Formula; Symmetry; System; Theory; Remark; Result
rhombohedral Sn2CGe; R3m, #160; substitutional In impurity at the Sn site (3-fold site), 1/14 substitution; rev-vdW-DF2; -; DOS within ~0.4 eV of EF 0.179 states/eV per atom
famatinite Cu3SbS4; I-42m; As substituting for Sb, 1 in 4; BLYP; -; DOS within ~0.4 eV of EF 0.284 states/eV per atom
ζ-Fe2N-type W2C; -; -; PBEsol; -; DOS within ~0.4 eV of EF 0.474 states/eV per atom
ZrMoS4; P-6m2; -; optB86b-vdW; -; DOS within ~0.4 eV of EF 0.187 states/eV per atom
rhombohedral LiAlPI; R3m, #160; substitutional Zn impurity at the Li site, 25% Zn doping; PBE; -; DOS within ~0.4 eV of EF 0.241 states/eV per atom
orthorhombic YIrAl; Imma, #74; -; PBEsol; -; "DOS within ~0.4 eV of EF 0.625 states/eV per atom; VRH shear modulus G 64.97 GPa; aggregate Young's modulus Y (VRH) 169.4 GPa"
hexagonal TaMoS4; P-6m2, #187; -; PBEsol; -; DOS within ~0.4 eV of EF 0.332 states/eV per atom
Al2NP; R-3m; -; r2SCAN; -; DOS within ~0.4 eV of EF 0.173 states/eV per atom
monoclinic TiSn3S4Te3Se; Cm, #8; -; TPSS; -; DOS within ~0.4 eV of EF 0.351 states/eV per atom
hexagonal NbMo2CN2; P-6m2, #187; -; PBEsol; -; DOS within ~0.4 eV of EF 0.269 states/eV per atom
orthorhombic IrPt2NiAl4; Pmm2, #25; substitutional Cd impurity at the Al site (next to 6 Al, 2 Ir and 6 Pt), 6.25% Cd doping; WC; -; DOS within ~0.4 eV of EF 0.358 states/eV per atom
monoclinic ZrTiSi2; P21/m, #11; substitutional Zn impurity at the Si site (next to 2 Si, 4 Ti and 3 Zr), 25% Zn-doped, at a (100) biaxial strain of +1% (ordered structure's axes); PW91; -; DOS within ~0.4 eV of EF 0.602 states/eV per atom
rock-salt NbC; Fm-3m, #225; -; PBEsol; -; DOS within ~0.4 eV of EF 0.362 states/eV per atom
GaAlCO; P3m1; Si substituting for Al, 1 in 9; LDA; -; DOS within ~0.4 eV of EF 0.085 states/eV per atom
cubic VPt3; Pm-3m, #221; substitutional Fe impurity at the vanadium site, 1/8 substitution; r2SCAN; -; "DOS within ~0.4 eV of EF 0.877 states/eV per atom; spin polarization near EF 45.01 %; total spin moment per cell 14.26 μ_B; maximum site-projected spin moment 3.641 μ_B"
rhombohedral Pt2Bi3Sb; R-3, #148; substitutional Pb impurity at the Sb site, 1/4 substitution; PBE; -; DOS within ~0.4 eV of EF 0.375 states/eV per atom
cubic NiPdCo4S8; F-43m, #216; -; LDA; -; "DOS within ~0.4 eV of EF 0.508 states/eV per atom; ΔH_mix relative to NiCo2S4 (I41/amd) and PdCo2S4 (I41/amd) 8.435 meV per atom"
body-centered cubic Mo; -; substitutional Pb atom, 1/32 substitution; PBE; -; DOS within ~0.4 eV of EF 0.636 states/eV per atom
tetragonal YVSi2S2; P4mm, #99; -; PBEsol; -; "DOS within ~0.4 eV of EF 0.446 states/eV per atom; spin polarization near EF 15.49 %; maximum site-projected spin moment 0.299 μ_B"
tetragonal Ta4SeS; P4mm, #99; -; PBEsol; -; DOS within ~0.4 eV of EF 0.528 states/eV per atom
orthorhombic CoNi3Si8; Pmmm, #47; -; r2SCAN; -; DOS within ~0.4 eV of EF 0.162 states/eV per atom
hexagonal Cu3Ga; P63/mmc, #194; neutral Ga monovacancy, 24 atoms per supercell; PBE; doubtful; DOS within ~0.4 eV of EF 0.332 states/eV per atom
orthorhombic TiSi; Cmmm, #65; -; LDA; -; DOS within ~0.4 eV of EF 0.620 states/eV per atom
trigonal Ga3NPAs; P3m1, #156; substitutional Ge impurity at the P site, 1/4 substitution; LDA; -; DOS within ~0.4 eV of EF 0.140 states/eV per atom